Simulation summary

the gas-phase dissociative electron attachment e⁻ + Ga(PH3) → Ga⁻ + PH3 by CCSD(T)//ωB97X-D3(BJ) (remark: not checked against measurements; an atom's spin-orbit lowering may be too small) → thermodynamic energy threshold E_thr at 0 K -0.10 eV
Mn at the (10-12)[1-210] symmetric tilt grain boundary in hcp Ru, substituting for Ru, 2.92 solute atoms per nm² by LDA + Landauer transport (remark: the same calculation in r2SCAN missed its lab check on pure metals' clean boundaries; what a magnetic solute adds depends strongly on the functional; the functionals differ on the solute's moment; may not be converged; its magnetic state is unsure) → increase in resistance-area product over the clean boundary -0.025 fΩ m², RA product 0.514 fΩ m², mean electron reflectivity 47.1 %, area-normalized Landauer conductance 0.9179 ×10¹⁵ S/m²
clean Mo(110) surface after uptake of 10.7 S atoms/nm², A = 0.84 nm² per surface cell by r2SCAN+rVV10 → ⟨q_Bader⟩, added S, CN_Mo = 3 -0.66 e, average S–Mo bond length of added S bonded to 3 Mo 2.378 Å
CoSi2 in Fm-3m, randomly distributed substitutional Si on Co sites, 12.1 defects per 100 lattice sites, i.e. 36% of the Co sublattice by r2SCAN on PBEsol geometries (remark: a cell changed shape, which a film might not allow) → density of states at the Fermi level 0.26 states/(eV atom)